DFT (PBEsol) predicts that the Y-Cu-Ag-Mg compound Y3CuAg2Mg3 (No. 38) has a V/N of 22.0 Å³ per atom.